We ran rev-vdW-DF2 on the reaction Cu(cyclo[CH2CH2CHCHCH2CHCHCH])* → Cu* + cyclo[CH2CH2CHCHCH2CHCHCH]* on Al/Cu-terminated θ-CuAl2(101) (remark: the saddle has no imaginary mode on a rigid slab; the surface itself rearranges) and found that its Cu-C distance in the transition state (breaking bond) is 3.82 Å, its net Bader charge on the adsorbate in the transition state is -2.04 e and its zero-point correction to the forward barrier is 0.01 eV.